Simulation summary

We ran GGA-PBEsol on HfPd4Au4 in I4/mmm and found that its energy of formation is -0.46 eV per atom.
We ran r²SCAN on MgLi2SiS4 in I-42m and found that its energy of formation is -1.34 eV per atom.